Task: estimate the HSE06 result for Cu3Te in Pm-3m.
Answer: average DOS within approximately ±0.2 eV of the Fermi level 0.125 states/eV per atom

Task: estimate the BEEF-vdW result for ScRh2Ni in P4/mmm (on the lattice of ScRh2Pt).
Answer: computed band gap 0.0 eV

Task: estimate the r2SCAN-L result for In4PAs3 in P-4m2.
Answer: volume 28 Å3/atom

Q: What does HSE06 give for Bi4Se3O4 in Amm2 (remark: doubtful)?
A: The hole effective mass (harmonic mean over directions) is 0.437 m0.

Task: estimate the PBEsol result for Y2W2O9 in P-1.
Answer: E_form -2.8 eV/atom

Q: What does r2SCAN give for KMgBN2 in I-4m2?
A: The volume is 18 Å3/atom.

Task: estimate the rVV10 result for Sn3STe2Se3 in P1.
Answer: calculated density 5.734 g/cc, average nearest-neighbor distance ⟨dNN⟩ 2.772 Å, lattice parameter a 6.973 Å, lattice parameter b 7.009 Å, lattice constant c 7.211 Å and mean interatomic distance between selenium and its 3 nearest neighbouring atoms 2.813 Å

Task: estimate the MACE-MPA-0 (machine-learned potential) result for LaGd2Al3Te6 in P1.
Answer: transverse elastic wave velocity in the polycrystal 2.084 km/s and elastic-constant Debye temperature TD 226.1 K

Task: estimate the vdW-DF2 result for PdTe2 in P-3m1 (remark: without LO-TO splitting).
Answer: highest optical phonon frequency at Γ 156 cm⁻¹

Task: estimate the PET-MAD-S 1.6 (machine-learned potential) result for Mg2CdZnS4 in R3m.
Answer: E_form -1.2 eV/atom

Q: What does r2SCAN+rVV10 give for mercuric cyanamide in P2_1/c?
A: The mean shortest distance from N to any other atom is 1.234 Å.

Task: estimate the r2SCAN result for CsSbTeO6 in P312.
Answer: volume 18 Å3/atom